With r2SCAN+rVV10, we obtain for the reaction In-O + CH3OH → In-OCH3 + H-O of one molecule with one In-O bond in amorphous In2O3 (at one 2.16 Å bond picked as typical, with the attacked In bonded to 6 O, and the leaving O to 4 In at angles of 100°, 110° and 127° to the bond, in the product) (remark: a learned potential made the glass; other bonds change too; the molecule falls apart with no barrier) a distance from the attacked In to the leaving O of 3.20 Å, a distance from the attacked In to the molecule's O of 2.24 Å, a distance from the molecule's O to the transferred H of 3.11 Å and a distance from the leaving O to the transferred H of 1.01 Å.